## ScVCu$_4$Ga$_2$ [No. 123]
MACE-MPA-0 (machine-learned potential) results
remark: not the ground state
K$_0$: 104 GPa